DFT results

We ran DFT-r2SCAN on Co3Ni5 (2 1 -1) (space group P2/m) and found that its surface energy is 2.23 J/m². When Ta8Ni7B6 (space group P-6) is calculated with DFT-r2SCAN, the volume is 12.2 Å³ per atom. When NiCuAl3 (space group P3m1) is calculated with DFT-r2SCAN, the density is 4.82 g/cm³, the energy above competing phases is -10 meV/atom, the cohesive energy is 4.32 eV/atom and the states at Fermi level is 0.19 per eV per atom. When PaCoNi2Be2 (space group Cmmm) is calculated with DFT-r2SCAN, the volume is 12.0 Å³ per atom. When rhombohedral PdCoO2(0001) grown on TiSi2(010) (Cmcm), lattice match 3 is calculated with r²SCAN+rVV10, the work of separation is 5.45 J/m², the shortest distance across is 2.33 Å and the contact potential is -0.820 eV. When α-Ti3AlC2(0001) on a zinc-blende AlSb(100) substrate is calculated with r²SCAN+rVV10 with HSE06 band edges (remark: this method failed a lab check: a barrier's change between two metals on one substrate), the electron barrier is 0.728 eV and the hole barrier is 0.826 eV. We ran HSE06 + SOC on the junction between In0.125Ga0.875As0.8125P0.1875 and In0.3125Ga0.6875As0.9375P0.0625 (substrate: GaAs(001)) and found that its electron barrier from the first layer into the second is -0.216 eV, its hole barrier from the first layer into the second is -0.140 eV, its calculated first layer's gap is 1.30 eV and its calculated second layer's gap is 0.946 eV. When fcc Pd(111) grown on cubic V3Sb(110), lattice match 2 is calculated with r²SCAN+rVV10, the work of separation is 5.46 J/m², the shortest distance across is 2.45 Å and the contact potential is 1.43 eV. We ran r²SCAN+rVV10 with HSE06 band edges on γ-Bi2MoO6(100)/orthorhombic Bi2TeO6(010), lattice match 2 and found that its valence offset (film less substrate) is 0.314 eV and its conduction offset (film less substrate) is 0.394 eV. When cubic GaP(110)/tetragonal CuGaSe2(110) is calculated with r²SCAN+rVV10 with HSE06 band edges, the valence offset (film less substrate) is -0.194 eV and the conduction offset (film less substrate) is 0.655 eV. We ran r²SCAN+rVV10 with HSE06 band edges on cubic SrTiO3(110)/cubic Y2O3(110) and found that its valence offset (film less substrate) is 0.170 eV and its conduction offset (film less substrate) is -2.17 eV. When the ZrN(100)/1L TiS3 contact is calculated with r²SCAN+rVV10 (remark: the sheet didn't stay whole), the unrelaxed work of separation is 3.46 J/m², the spacing is 2.56 Å, the work function of the contact is 2.16 eV and the change of vacuum level on adding the sheet is 2.80 eV. We ran r²SCAN+rVV10 with HSE06 band edges on cubic ZnS(100)/tetragonal Sr2ZnN2(001) and found that its valence offset (film less substrate) is -1.65 eV and its conduction offset (film less substrate) is 0.134 eV. When fcc Al(111) grown on HfO2(011) (Pbca) is calculated with r²SCAN+rVV10, the shortest distance across is 1.85 Å and the interface dipole is 0.918 eV. We ran r²SCAN+rVV10 on Fm-3m NaCl(110) on P21/m In6S7(100) and found that its work of separation is 0.450 J/m², its shortest distance across is 2.76 Å and its interface dipole is -0.939 eV. When In0.375Ga0.625As0.125Sb0.875/In0.1875Al0.625Ga0.1875As0.1875Sb0.8125 on GaSb(001) is calculated with HSE06 + SOC, the electron barrier from the first layer into the second is 0.608 eV, the hole barrier from the first layer into the second is 0.386 eV, the calculated first layer's gap is 0.300 eV and the calculated second layer's gap is 1.29 eV. We ran r²SCAN+rVV10 on γ-AgI(110) grown on tetragonal CdZnTe2(100) [zincblende (110)] and found that its work of separation is 0.578 J/m², its shortest distance across is 2.70 Å and its interface dipole is 0.368 eV. When fcc Au(100) grown on monoclinic Li3TaO4(010) is calculated with r²SCAN+rVV10 (remark: this method failed a lab check: work of separation), the work of separation is 0.740 J/m². We ran r²SCAN+rVV10 with HSE06 band edges on hexagonal BN(0001)/cubic CeO2(111) and found that its valence offset (film less substrate) is 1.29 eV and its conduction offset (film less substrate) is 3.33 eV. In experiments on Ni on ZnO, the Schottky barrier for electrons is 0.613 eV (MBE film on sapphire, I-V). When the Ni(001)–ZnO(10−10) interface is calculated with r²SCAN+rVV10 with HSE06 band edges, the electron barrier is 0.244 eV. When tellurium trioxide (space group Im-3) is calculated with r²SCAN+rVV10, the shear modulus is 113 GPa and the Young's modulus is 266 GPa. We ran DFT-r2SCAN on lithium strontium orthosilicate (space group I-42m) and found that its calculated least direct gap is 6.37 eV. We ran r²SCAN+rVV10 on orthorhombic Cu2SnTe3(010) grown on cubic NaCl(100) and found that its shortest distance across is 3.35 Å and its interface dipole is 0.0759 eV. When ZrSi2-type HfGe2(010) on a cubic SrO(100) substrate is calculated with r²SCAN+rVV10 with HSE06 band edges (remark: this method failed a lab check: a barrier's change between two metals on one substrate), the electron barrier is 0.608 eV and the hole barrier is 4.17 eV. When hexagonal Ru(0001) on a rhombohedral CdCl2(0001) substrate, lattice match 2 is calculated with r²SCAN+rVV10 with HSE06 band edges (remark: this method failed a lab check: a barrier's change between two metals on one substrate), the electron barrier is 0.489 eV and the hole barrier is 4.37 eV. We ran r²SCAN+rVV10 on Fm-3m Ag(111) on R-3c InF3(0001) and found that its shortest distance across is 2.28 Å and its interface dipole is -1.66 eV. When hexagonal Ru(10-11) on an orthorhombic AlGaN2(100) [wurtzite (11-20)] substrate is calculated with r²SCAN+rVV10 with HSE06 band edges (remark: this method failed a lab check: a barrier's change between two metals on one substrate), the electron barrier is 2.02 eV and the hole barrier is 2.36 eV. We ran DFT-r2SCAN on PtGe2 on InAs(110) and found that its interface energy is 0.664 J/m². When I4/mmm Rb2HgO2(001) on R-3 Y6WO12(11-20) is calculated with r²SCAN+rVV10 with HSE06 band edges, the valence offset (film less substrate) is -0.249 eV and the conduction offset (film less substrate) is -1.27 eV. When Fm-3m Co(100) on P43212 ZnP2(001) is calculated with r²SCAN+rVV10 with HSE06 band edges (remark: this method failed a lab check: a barrier's change between two metals on one substrate), the electron barrier is 0.844 eV and the hole barrier is 1.28 eV. When I4/mmm In(101) on Pnma SrSnO3(001) is calculated with r²SCAN+rVV10, the shortest distance across is 2.12 Å and the interface dipole is -0.420 eV. When SnSe2 on GaS is calculated with r²SCAN+rVV10 with HSE06 band edges, the electron barrier from the lower sheet into the upper is -1.53 eV.